First-principles data

With SevenNet-l3i5+D3(BJ) (machine-learned potential), we obtain for Mo4S5Se3 (Pm) (Pm order with 55% unlike pairs) a volume of 18.2 Å³ per atom. Calculations on Ge1 Mg1 N2 (#156) with PBE yield a volume of 12.3 Å³ per atom.